Computed values

* Pmn21 Ag3AsS4(010) on I41/a CaZnF4(112): r2SCAN+rVV10 with HSE06 band edges hole barrier from the film into the substrate 3.95 eV, electron barrier from the substrate into the film -2.28 eV
* tetragonal WO₃(001) covered by cubic Sr₃BiN(100): r2SCAN+rVV10 with HSE06 band edges hole barrier from the film into the substrate 1.86 eV, electron barrier from the substrate into the film 0.925 eV
* P-3m1 Li2CeP2(0001) on I4/mmm Sr4As2O(001): r2SCAN+rVV10 with HSE06 band edges hole barrier from the film into the substrate -0.781 eV, electron barrier from the substrate into the film -1.09 eV
* rhombohedral Sb₂Te₃(0001) covered by orthorhombic BaSiO₃(001): r2SCAN+rVV10 with HSE06 band edges hole barrier from the film into the substrate -1.96 eV, electron barrier from the substrate into the film 4.29 eV
* rhombohedral CdCN₂(011̄2) covered by cubic AlP(100): r2SCAN+rVV10 with HSE06 band edges hole barrier from the film into the substrate 0.807 eV, electron barrier from the substrate into the film -0.525 eV
* cubic Ca₃BiN(110) covered by cubic Th₃Sb₄(110): r2SCAN+rVV10 with HSE06 band edges hole barrier from the film into the substrate 0.0685 eV, electron barrier from the substrate into the film -0.505 eV
* rhombohedral Al₄C₃(0001) covered by cubic Ge(100): r2SCAN+rVV10 with HSE06 band edges hole barrier from the film into the substrate 1.30 eV, electron barrier from the substrate into the film -0.174 eV
* rhombohedral Ga₂O₃(0001) covered by cubic InP(111)B: r2SCAN+rVV10 with HSE06 band edges hole barrier from the film into the substrate 2.01 eV, electron barrier from the substrate into the film -1.24 eV
* cubic ZrO₂(110) covered by cubic RbMnF₃(110): r2SCAN+rVV10 with HSE06 band edges hole barrier from the film into the substrate 0.902 eV, electron barrier from the substrate into the film 1.39 eV
* hexagonal MgTe(101̄0) covered by tetragonal TeO₂(100): r2SCAN+rVV10 with HSE06 band edges hole barrier from the film into the substrate -1.68 eV, electron barrier from the substrate into the film -0.670 eV
* orthorhombic BaTiO₃(100) covered by tetragonal BaMoO₄(001): r2SCAN+rVV10 with HSE06 band edges hole barrier from the film into the substrate -1.42 eV, electron barrier from the substrate into the film 0.588 eV
* TiO₂(110) [P4₂/mnm] covered by cubic Mg₂Ge(110): r2SCAN+rVV10 with HSE06 band edges hole barrier from the film into the substrate 3.18 eV, electron barrier from the substrate into the film 0.232 eV
* F-43m AlAs(110) on P42/mnm ZnF2(100): r2SCAN+rVV10 with HSE06 band edges hole barrier from the film into the substrate 4.86 eV, electron barrier from the substrate into the film 0.689 eV
* InSe(0001) [P6₃/mmc] covered by rhombohedral Ge₄As₂Te₇(0001): r2SCAN+rVV10 with HSE06 band edges hole barrier from the film into the substrate 1.24 eV
* tetragonal Cu₂ZnSnS₄(001) covered by tetragonal BiOBr(001), coincidence cell 2: r2SCAN+rVV10 with HSE06 band edges hole barrier from the film into the substrate -2.66 eV, electron barrier from the substrate into the film -1.20 eV
* P-1 HfZrO4(001) [baddeleyite (001)] on I4/mmm Ba2ZrS4(001): r2SCAN+rVV10 with HSE06 band edges hole barrier from the film into the substrate -1.76 eV, electron barrier from the substrate into the film 2.25 eV
* P21/m TiS3(001) on P42/mnm TiO2(100): r2SCAN+rVV10 with HSE06 band edges hole barrier from the film into the substrate 2.42 eV, electron barrier from the substrate into the film 0.131 eV
* P42/mnm MgF2(110) on Cmc21 BaMgF4(010): r2SCAN+rVV10 with HSE06 band edges hole barrier from the film into the substrate 0.466 eV, electron barrier from the substrate into the film 0.633 eV
* R3m MoS2(0001) on I-42d ZnSiAs2(101): r2SCAN+rVV10 with HSE06 band edges hole barrier from the film into the substrate -0.415 eV, electron barrier from the substrate into the film -0.698 eV
* tetragonal AlGaAs₂(001) [zincblende (100)] covered by orthorhombic CaSnO₃(010), coincidence cell 3: r2SCAN+rVV10 with HSE06 band edges hole barrier from the film into the substrate -2.53 eV, electron barrier from the substrate into the film -0.0736 eV
* cubic InSb(110) covered by tetragonal CsAgO(101): r2SCAN+rVV10 with HSE06 band edges hole barrier from the film into the substrate -0.896 eV, electron barrier from the substrate into the film 1.62 eV
* cubic SrO(100) covered by tetragonal XeIF₇(001): r2SCAN+rVV10 with HSE06 band edges hole barrier from the film into the substrate -2.87 eV, electron barrier from the substrate into the film -2.95 eV
* tetragonal PbTiO₃(100) covered by tetragonal Pb₂ZrTiO₆(110) [perovskite (100)]: r2SCAN+rVV10 with HSE06 band edges hole barrier from the film into the substrate 0.0116 eV
* cubic RbH(110) covered by cubic BN(110), coincidence cell 2: r2SCAN+rVV10 with HSE06 band edges hole barrier from the film into the substrate -1.78 eV, electron barrier from the substrate into the film 0.110 eV